Computed values

At the DFT (PBEsol) level, Heusler Rh₂MnGe in Fm3̄m shows a lowest zone-center optical phonon frequency (negative if imaginary) of 164.2 1/cm.

According to SevenNet-0 (machine-learned potential), Bi₄Mg₄YbCa in C2/m (remark: without LO-TO splitting) has a highest optical phonon frequency at Γ of 219 1/cm.

At the r²SCAN+rVV10 level, L12 Zn₃Nb shows a density of states N(E) averaged over approximately EF ± 0.2 eV of 0.324 states/eV per atom and an average Fermi velocity of 5.803 10⁵ m/s.

At the PBE+D3(BJ) level, Pt₂SnS₆ in P3̄1m (+2% (0001) biaxial strain) shows an ε⊥ (normal to the (0001) plane) of -2.861 %.

At the Tersoff (force field) level, SiGe in Imm2 shows a volume of 21.3 A^3/atom.

According to PBE+D3(BJ), orthorhombic SiSe₂ in Ibam has a CBM effective mass of 0.58 mₑ.

At the HSE06@PBE level, NaSb₂NbO₆ in P4mm shows a calculated electronic band gap of 1.74 eV.

According to PET-MAD-S 1.6 (machine-learned potential), Cs₂ClBr in P4/mmm has a formation energy of -2.20 eV per atom.